First-principles data

Q: What does rev-vdW-DF2 give for Ga2ZnAuSc4 [R-3m, rhombohedral]?
A: The DOS within ~0.4 eV of EF is 0.738 states/eV per atom.

Q: What does HISS give for a Mo_Cu center in Cu3AsS4 [P-43m, cubic] (substitution level 1/12) (remark: doubtful: a missing or small moment may come from starting with too little spin, or none)?
A: The DOS within ~0.4 eV of EF is 0.209 states/eV per atom.

Task: estimate the r²SCAN result for Pt11PdTe6 [P1, triclinic] (two widely spaced dopants).
Answer: DOS within ~0.4 eV of EF 0.427 states/eV per atom

Task: estimate the BEEF-vdW result for In substituting for Al (6-fold site) in Cu2Al3 [P-3m1] (1 in 18).
Answer: DOS within ~0.4 eV of EF 0.292 states/eV per atom

Q: What does r²SCAN give for Sn2FeZr6 [P-62m, hexagonal]?
A: The DOS within ~0.4 eV of EF is 0.967 states/eV per atom.

Task: estimate the r2SCAN+SOC result for Zr substituting for Sr in Ba4SrCa3 [P4/mmm] (1 in 4).
Answer: DOS within ~0.4 eV of EF 1.531 states/eV per atom

Task: estimate the rMS-RPBEl result for Mg5Rh6Sn [Cmmm].
Answer: DOS within ~0.4 eV of EF 0.445 states/eV per atom

Task: estimate the PBEsol result for a Zn_In center in In2Hf4BN [P-3m1, trigonal] (substitution level 1/8).
Answer: DOS within ~0.4 eV of EF 0.426 states/eV per atom

Task: estimate the r²SCAN result for an Ag_Pd center in Ni3PdPtFe3 [P4mm, tetragonal] (substitution level 1/4).
Answer: DOS within ~0.4 eV of EF 0.737 states/eV per atom, spin polarization near the Fermi level -62.74 %, total spin magnetic moment of the cell 47.66 μ_B and maximum spin magnetic moment on a single atom 3.244 μ_B

Task: estimate the LDA result for P substituting for Ge (next to 2 Ge and 2 Sn) in Sn3Ge5C2 [Imm2] (1 in 25).
Answer: DOS within ~0.4 eV of EF 0.203 states/eV per atom

Q: What does HSE06 give for a Bi_Sb center in Rh5Sr2Sb4 [Fmmm, orthorhombic] (substitution level 1/12)?
A: The DOS within ~0.4 eV of EF is 0.407 states/eV per atom.

Q: What does r²SCAN give for Hf substituting for Al in C11b Cr2Al [I4/mmm] (1 in 9)?
A: The DOS within ~0.4 eV of EF is 0.710 states/eV per atom.

Q: What does r²SCAN give for SnTiS3Se [Imm2, orthorhombic]?
A: The DOS within ~0.4 eV of EF is 0.146 states/eV per atom.

Q: What does PBEsol give for an Y_Ba center in CuBaSi [P2_13, cubic] (substitution level 1/8)?
A: The DOS within ~0.4 eV of EF is 0.526 states/eV per atom.

Q: What does HSE06 give for a neutral La-on-Os antisite in LaOs2B2 [Fddd] (30-atom cell)?
A: The DOS within ~0.4 eV of EF is 0.212 states/eV per atom.

Task: estimate the r²SCAN result for LaZnAl [P4/nmm].
Answer: DOS within ~0.4 eV of EF 0.692 states/eV per atom

Task: estimate the rev-vdW-DF2 result for BiIn2Ag9 [P4/mmm, tetragonal].
Answer: DOS within ~0.4 eV of EF 0.294 states/eV per atom

Task: estimate the SOGGA result for an Al_Mo⁰ center in Al3Zn9Mo2 [P-3m1, trigonal] (42-atom supercell).
Answer: DOS within ~0.4 eV of EF 0.261 states/eV per atom

Task: estimate the WC result for Ir2ZrHfCa [I-4m2, tetragonal].
Answer: DOS within ~0.4 eV of EF 0.636 states/eV per atom

Task: estimate the r²SCAN result for a V_La⁰ center (next to 2 Al, 2 Bi and 8 La) in BiAlLa6 [P4/mmm, tetragonal] (32-atom supercell).
Answer: DOS within ~0.4 eV of EF 1.186 states/eV per atom

Task: estimate the MS-B86bl result for a Pt_Al center in A15 triniobium aluminide [Pm-3n, cubic] (dopant: Pt, 12.5%).
Answer: DOS within ~0.4 eV of EF 1.136 states/eV per atom

Task: estimate the r²SCAN result for MoTi5 [P-1, triclinic].
Answer: DOS within ~0.4 eV of EF 1.185 states/eV per atom

Q: What does HSE06 give for CuPt7 [Fm-3m, cubic]?
A: The DOS within ~0.4 eV of EF is 0.858 states/eV per atom.

Task: estimate the HSEsol result for a v_Nb⁰ center (next to 13 Nb and 1 V) in VNb7 [I4/mmm, tetragonal] (32-atom supercell).
Answer: DOS within ~0.4 eV of EF 1.167 states/eV per atom